First-principles data

Q: What does r2SCAN meta-GGA give for a-Al$_2$O$_3$ with a crystalline NbYN$_2$ overlayer, with 7 O/nm² at the interface (remark: a learned potential made the glass)?
A: The work function of the parted electrode is 3.819 eV.